First-principles data

We ran PBEsol on neutral Cu in an interstitial position in Cl2Pb (space group Fm-3m) (24-atom cell) (remark: doubtful) and found that its calculated widest gap in the density of states around E_F is 0.833 eV. Experiment gives undoped Cl2Pb (orthorhombic, Pnma) a band gap of 4.86 eV (5 K, from n=1 and n=2 excitons, assumed hydrogenic, exciton series).